DFT results

At the DFT (PBEsol) level, Ba2AgCuBi2 (P-6m2) shows an E_form of -0.6 eV per atom.

According to HSE06 hybrid DFT, NiIr2 (P-3m1) has an E_form of -0.1 eV per atom.

According to r2SCAN meta-GGA, Ti2Ni2Ga (Cmmm) has an E_form of -0.5 eV per atom.

At the HSE06 hybrid DFT level, Sc2ZrTiAg8 (I4/mmm) shows an E_form of -0.2 eV per atom.

At the HSE06 hybrid DFT level, AgAuInAlS2Se2 (C2) shows an E_form of -0.6 eV per atom.

According to r2SCAN meta-GGA, InCuOS (R-3m) has an E_form of -0.9 eV per atom.

At the vdW-DF-cx level, MgPtPd2 (P4/mmm) shows an E_form of -0.5 eV per atom.

According to optPBE-vdW, LiZnP (P63mc) has an E_form of -0.5 eV per atom.

At the r2SCAN meta-GGA level, TiNb2Al9 (P-3m1) shows an E_form of -0.4 eV per atom.

At the PET-OMat-S (machine-learned potential) level, Lu3AgGa2 (P4/mmm) (remark: doubtful: it relaxed to a cell whose proportions differ from the given one's by over 8%) shows an E_form of -0.5 eV per atom.

According to r2SCAN+D3(BJ)-ATM, LuInNb2O8 (Cm) (remark: doubtful: it includes the strain energy of another functional's geometry) has an E_form of -2.9 eV per atom.

According to DFT (PBEsol), La2IrPd (Amm2) has an E_form of -0.7 eV per atom.

According to MS-B86bl, Li2GeTe3 (Imm2) (remark: doubtful: it includes the strain energy of another functional's geometry) has an E_form of -0.5 eV per atom.

According to DFT (PBEsol), SnMoS3Te (P3m1) (remark: doubtful: it includes the strain energy of another functional's geometry) has an E_form of -0.4 eV per atom.

At the DFT (PBEsol) level, HfTa3C2As2 (P3m1) shows an E_form of -0.8 eV per atom.

According to r2SCAN+SOC, AuCuIn2Te4 (I-42m) has an E_form of -0.3 eV per atom.

At the LAK level, CsLiTeBr4Cl2 (C2) (remark: doubtful: it includes the strain energy of another functional's geometry) shows an E_form of -1.3 eV per atom.

At the DFT-LDA level, FeSi-type CoGe shows an E_form of -0.3 eV per atom.

At the DFT-LDA level, Zn4GeSe5 (I4) shows an E_form of -0.4 eV per atom.

According to DFT-LDA, Mn7Al2 (P-3m1) (remark: doubtful: it includes the strain energy of another functional's geometry) has an E_form of -0.1 eV per atom.

At the mBEEF level, CuGaAl (P4/nmm) shows an E_form of -0.2 eV per atom.

According to SevenNet-l3i5 (machine-learned potential), WMoIrPt (Pmmm) has an E_form of -0.3 eV per atom.

According to PET-OMat-S (machine-learned potential), Ti3MoRh2 (P4/mmm) has an E_form of -0.6 eV per atom.

At the vdW-DF2 level, stannite Ag2ZnGeS4 shows an E_form of -0.5 eV per atom. When Ag2ZnGeS4 (phase not stated) is measured, the formation enthalpy is -448.9 kJ/mol (298.15 K, from equilibrium with GeS, Ge and ZnS, extrapolated from about 500 K, EMF of galvanic cells).

At the optB86b-vdW level, KLi2SbS4 (I-42m) (remark: doubtful: it includes the strain energy of another functional's geometry) shows an E_form of -1.0 eV per atom.

At the DFT (PBEsol) level, Ga2AlN2As (P3m1) shows an E_form of -0.4 eV per atom.

At the PET-OMat-S (machine-learned potential) level, Nd2PtCu (Amm2) shows an E_form of -0.7 eV per atom.

At the SevenNet-0 (machine-learned potential) level, BaBO3 (P1) shows an E_form of -2.4 eV per atom.

According to r2SCAN meta-GGA, WNbCSn (P-3m1) has an E_form of -0.1 eV per atom.

At the DFT (PBEsol) level, Cu5Sn2 (P4/mmm) shows an E_form of 0.1 eV per atom.

At the DFT-LDA level, LiPt2Au9 (P-3m1) shows an E_form of -0.1 eV per atom.

According to DFT (PBEsol), Ti3VC2P2 (P3m1) has an E_form of -1.0 eV per atom.